First-principles data

Q: What does r²SCAN+rVV10 give for pristine 4H-SiC(11-20) slab after HCl adsorption at 7.5 per nm² (simulation cell with a 1.07 nm² cross-section parallel to the surface) (remark: from a provisional projection)?
A: The mean H-C ICOHP (added H bonded to 1 C) is -8.05 eV and the mean H-C bond order ICOBI (added H bonded to 1 C) is 0.86.

Q: What does rev-vdW-DF2 give for the reaction Ir(MeCp)(cod)* → Ir(cod)* + (MeCp)* on Ir(111) precovered with 3.7 NH per nm² (1.61 nm² cell, cod: 1,5-cyclooctadiene) (remark: this method missed its lab check on clean surfaces' barriers; the layer has a lower arrangement that the search missed; the barrier may be too high, as the path starts above the reactants' lowest state; the search may have missed a lower arrangement of the layer; the saddle is mainly another motion than the bond's breaking; it binds differently on the clean surface; the clean surface's value is doubtful)?
A: The energy of the transition state less that on the clean surface, both relative to the gas is 0.84 eV.

Task: estimate the LAK on r²SCAN geometries result for an O atom (bonded to 4 Ga; 3.58 Å from the defect) at interstitial H (charge -1; as a hydroxyl; nearest metals Ga at 2.4 Å, Ga at 2.5 Å, Ga at 2.8 Å, Ga at 3.0 Å and Ga at 3.2 Å) in non-crystalline Ga-Zn oxide of metal composition Ga:Zn = 5:1 (remark: such values missed their lab check; a learned potential made the glass; metals trap two of the electrons; includes a lasting rearrangement of the glass).
Answer: quadrupole coupling C_Q of ¹⁷O -1.53 MHz

Q: What does r²SCAN+rVV10 give for the reaction Si-O + NH3 → Si-NH2 + H-O of one molecule with one Si-O bond in Y2Si2O7 in non-crystalline form (at one 1.61 Å bond picked for a low transition state, with the attacked Si bonded to 4 O, and the leaving O to 1 Si and 2 Y at angles of 120° and 130° to the bond, with the molecule beside it, before it reacts) (remark: a learned potential made the glass; other bonds change too)?
A: The Bader charge of the attacked Si is 3.23 e, the Bader charge of the leaving O is -1.55 e, the Bader charge of the molecule's N is -1.34 e and the Bader charge of the transferred H is 0.43 e.

Task: estimate the r²SCAN molecular dynamics result for the recoil ejection of SiBr from the surface of clean Si(100)-p(2×2) buckled-dimer surface after addition of 3.4 Br atoms per nm² (single trajectory, recoil energy 17.28 eV, whole SiBr group kicked along the outward surface normal, 3 Si–Si bonds to the surface, group's Si atom 2.08 Å below the topmost atom, 1.18 nm² cell, 0 K).
Answer: kinetic energy of the SiBr along the normal (at 77.08 fs) 8.51 eV, kinetic energy of the SiBr along the normal (at 90.42 fs) 8.19 eV and kinetic energy of the SiBr along the normal (at 103.6 fs) 8.06 eV

Q: What does r²SCAN+rVV10//rev-vdW-DF2 give for the reaction 5 TaCl5(g) + 7/2 H2(g) + 6 NH3(g) → Ta5N6(s) + 25 HCl(g) (remark: this method missed its lab check, putting depositions too far uphill)?
A: The electronic reaction energy is 11.67 eV, the reaction free energy with each gas at 1 bar (200 °C) is 3.90 eV, the reaction free energy with each gas at 1 bar (300 °C) is 2.65 eV and the reaction free energy with each gas at 1 bar (400 °C) is 1.39 eV.

Task: estimate the rev-vdW-DF2 result for the reaction H2* + Br* → HBr* + H* on Al-terminated D023-ZrAl3(110) (remark: the saddle has no imaginary mode on a rigid slab).
Answer: H-H distance in the transition state (breaking bond) 1.73 Å, H-Br distance in the transition state (forming bond) 1.47 Å, net Bader charge on the adsorbate in the transition state -0.82 e and zero-point correction to the forward barrier -0.01 eV

Task: estimate the r²SCAN+rVV10//rev-vdW-DF2 result for the surface reaction Si3H8_ad → SiH3SiH2SiH2_ad + H_ad on Si-terminated Mo3Si(110) in the presence of 5.9 coadsorbed I per nm² (1.35 nm² of surface per periodic cell) (remark: the same calculation in rev-vdW-DF2 missed its lab check on clean surfaces' barriers; the barrier may be far too high, as the top wasn't joined to the reactant; getting through the layer probably has a higher barrier; no saddle, as the path falls straight to the products).
Answer: energy of the proposed path's top above the separately adsorbed products 0.44 eV and energy of the proposed path's top relative to the gas-phase reactant 0.51 eV

Q: What does binary-encounter-Bethe (BEB) theory on G0W0 levels//ωB97X-D3(BJ) give for gaseous GaPhCl2 (name: dichloro(phenyl)gallium) (remark: not checked against measurements)?
A: The total electron-impact ionization cross section at 70 eV is 22.8 Å², the total electron-impact ionization cross section at 100 eV is 22.1 Å², the total electron-impact ionization cross section at 200 eV is 17.6 Å², the total electron-impact ionization cross section at 500 eV is 10.5 Å² and the total electron-impact ionization cross section at 1000 eV is 6.44 Å².

Task: estimate the LAK on r²SCAN geometries result for an H atom (neighbours Ga at 1.59 Å (which has 3 O), Zn at 1.81 Å (2 O); nearest O at 2.75 and 2.79 Å) at an O vacancy with one H 2.5 Å away (charge -1; as H on metal; the missing O was bonded to 1 In and 2 Zn; the metals nearest to the vacant site are Zn at 1.2 Å, In at 1.9 Å, Zn at 2.8 Å, Ga at 3.1 Å and Ga at 3.4 Å) in a-InGaZnO4 at a low density of 5.24 g/cm³ (remark: such values missed their lab check, which had only other elements; a learned potential made the glass; metals trap two of the electrons, and in HSE06 such forms are almost never as stable as charge +1).
Answer: quadrupole coupling C_Q of ²H 0.069 MHz and field-gradient asymmetry η 0.43

Q: What does collision theory for hard spheres 5 Å across give for the reaction Rh(acac) + HBr → RhH(acac)Br in the gas phase (acac: acetylacetonate) (remark: not checked against measurements; no saddle was found, and the real rate may be far lower; needs a change of spin, so may be far slower; may be far slower at low pressure)?
A: The log10 of an upper bound on the rate constant in cm³ molecule⁻¹ s⁻¹ (100 °C, singlet path, high-pressure limit) is -9.5, the log10 of an upper bound on the rate constant in cm³ molecule⁻¹ s⁻¹ (200 °C, singlet path, high-pressure limit) is -9.5, the log10 of an upper bound on the rate constant in cm³ molecule⁻¹ s⁻¹ (300 °C, singlet path, high-pressure limit) is -9.4 and the log10 of an upper bound on the rate constant in cm³ molecule⁻¹ s⁻¹ (400 °C, singlet path, high-pressure limit) is -9.4.

Q: What does HISS give for an ordinary bond between two Si atoms with extra N close to where SiO2 meets the (001) face of silicon (interface model 2) (distance from interface 1 into the Si: 1.9 Å) (remark: one site in one model; the defect moves or rebonds away from this site; not checked against measurements)?
A: The passivation reaction energy (negative if exothermic) exchanging atoms with N2 molecules (Fermi level at mid-gap of Si) is -1.43 eV and the passivation reaction energy (negative if exothermic) from NH3, releasing 3/2 H2 (Fermi level at mid-gap of Si) is -0.21 eV.